Simulation summary

According to DFT-PBEsol, the (100) surface of InGaAlSb3 [Imm2] (11.1 Å film) has an electron affinity of 4.15 eV.
At the DFT (LDA) level, a sheet of Mg4I5Br3 shows an electron affinity of 2.94 eV.